TlGeS₂ (Pnma, #62) | HSE06 | calculated VBM–CBM gap: 2.11 eV
Ni₂Ag₂AsO₆ (C2/m, #12) | r2SCAN+U | plasma frequency: 1.30 eV | √⟨v_F²⟩: 1.63 ×10⁵ m/s | product of resistivity and mean free path: 51.9 ×10⁻¹⁶ Ω m² | ωp,min: 1.04 eV | Drude plasma energy (maximum over directions): 1.59 eV | ρλ product along the best axis: 38.4 ×10⁻¹⁶ Ω m²
Ba₂H₂Se (P3̄m1, #164) | r2SCAN+rVV10 | energy separation ΔE to the next valence band: 0.33 eV
C₈H₃₄Al₂N₆O₁₆P₄ (P1̄, #2) | r2SCAN+rVV10 | band-gap shift per unit pressure: 142 meV/GPa | calculated ∂Eg/∂(ln V): -4.67 eV | calculated dE_g^dir/d ln V: -4.66 eV | bulk modulus under hydrostatic loading: 33.0 GPa
AlFeCa₂PO₃ (P4/nmm, #129) | r2SCAN | 11 component of the elastic stiffness tensor in Voigt notation: 199 GPa | 12 component of the elastic stiffness tensor in Voigt notation: 107 GPa | 13 component of the elastic stiffness tensor in Voigt notation: 55.7 GPa | 33 component of the elastic stiffness tensor in Voigt notation: 166 GPa | 44 component of the elastic stiffness tensor in Voigt notation: 79.2 GPa | 66 component of the elastic stiffness tensor in Voigt notation: 125 GPa
CaCo2Mn4O12 (P1) | r2SCAN+U+rVV10 | 24 component of the elastic stiffness tensor in Voigt notation: 0.0 GPa | 25 component of the elastic stiffness tensor in Voigt notation: 2.5 GPa | 26 component of the elastic stiffness tensor in Voigt notation: 0.1 GPa | 34 component of the elastic stiffness tensor in Voigt notation: 0.0 GPa | 35 component of the elastic stiffness tensor in Voigt notation: 0.1 GPa | 36 component of the elastic stiffness tensor in Voigt notation: 0.5 GPa
C₃₀H₃₄ (P1̄, #2) | r2SCAN+rVV10 | average QTAIM charge of C: -0.02 e | average QTAIM charge of H: 0.02 e
CoBa₂F₆ (I4/mmm, #139) | r2SCAN+U | net spin moment: 0.00 Bohr magnetons per atom
C13H18N2O2S (P-1) | r2SCAN + SOC | SOC-induced valence-band spin splitting: 0.00 meV | VB spin-splitting coefficient α: 0.00 eV Å | CB spin splitting: 0.00 meV | CB spin-splitting coefficient α: 0.00 eV Å
La3SnC (Pm-3m) | r2SCAN | imaginary dielectric function ε2 (interband only) at 0.5 eV: 6.1 | imaginary dielectric function ε2 (interband only) at 0.75 eV: 19 | imaginary dielectric function ε2 (interband only) at 1 eV: 33 | imaginary dielectric function ε2 (interband only) at 1.25 eV: 15 | imaginary dielectric function ε2 (interband only) at 1.5 eV: 12 | imaginary dielectric function ε2 (interband only) at 2 eV: 13
Bi₃SrBa₄O₁₂ (C2/m, #12) | r2SCAN | Re(ε) at 633 nm: 6.5 | imaginary part of the dielectric function at 633 nm: 3.4
Ga₂Ni₄Y₃ (C2/m, #12) | r2SCAN | 4p orbital population per Ga atom (occupied states): 2.6 | gallium 4p band centre (filled states only, Fermi level at zero): -2.89 eV